First-principles data

Q: What does DFT (PBEsol) give for ZrSnS2TeSe (space group Cc) (1 + 1 superlattice)?
A: The mean interatomic distance between selenium and its 3 nearest neighbouring atoms is 2.717 angstrom and the mean interatomic distance between tellurium and its 3 nearest neighbouring atoms is 2.946 angstrom.

Task: estimate the HSE06+D3 result for triclinic In$_2$SeSH$_2$ (space group No. 1) (1/1 SL).
Answer: mean interatomic distance between selenium and its 3 nearest neighbouring atoms 2.620 angstrom

Q: What does DFT (r2SCAN) give for orthorhombic Pt$_3$Rb$_2$Se$_2$S$_2$ (space group No. 65) (2/2 SL)?
A: The mean interatomic distance between selenium and its 3 nearest neighbouring atoms is 2.466 angstrom.

Task: estimate the DFT (PBEsol) result for ordered In₀.₇₅Ga₀.₂₅Te₀.₂₅Se₀.₂₅S₀.₅ (space group #6) (1/1 superlattice).
Answer: mean interatomic distance between selenium and its 3 nearest neighbouring atoms 2.675 angstrom and mean interatomic distance between tellurium and its 3 nearest neighbouring atoms 2.712 angstrom